DFT results

rock salt ytterbium arsenide
functional: DFT (r2SCAN)
formation energy per atom: -1.40 eV per atom
lab value: formation enthalpy -61.8 kcal/mol (NaCl structure)

wurtzite mercury selenide
functional: r²SCAN+rVV10
formation energy per atom: -0.23 eV per atom
lab value: HgSe (α, F-43m): formation enthalpy -57 kJ/mol (298.15 K, third-law evaluation, uncertainty 20, torsion-effusion vapour pressure)

orthorhombic Fe2Co3Si [Cmmm, No. 65]
functional: DFT (r2SCAN)
formation energy per atom: -0.31 eV per atom

trigonal barium hydrogen sulfide [P-3m1, No. 164]
functional: r²SCAN+rVV10
formation energy per atom: -1.06 eV per atom

hexagonal Nb2V3Si [P6_3/mmc, No. 194]
functional: DFT (r2SCAN)
formation energy per atom: -0.36 eV per atom

tetragonal Rb5Au2Bi [I4/mcm, No. 140]
functional: DFT (r2SCAN)
formation energy per atom: -0.43 eV per atom

CaLa2Te4 [I-42d]
functional: r²SCAN+rVV10
formation energy per atom: -1.88 eV per atom

Sr(SH)I [P21/m]
functional: r²SCAN+rVV10
formation energy per atom: -1.41 eV per atom

orthorhombic Ti4NbIn3 [Cmmm, No. 65]
functional: DFT (r2SCAN)
formation energy per atom: -0.23 eV per atom

cubic Ni7Si [Fm-3m, No. 225]
functional: DFT (r2SCAN)
formation energy per atom: -0.20 eV per atom

Co3Ru [P-6m2]
functional: DFT (r2SCAN)
formation energy per atom: 0.15 eV per atom

hexagonal Ba2Pd12Ge7 [P-6, No. 174]
functional: DFT (r2SCAN)
formation energy per atom: -0.58 eV per atom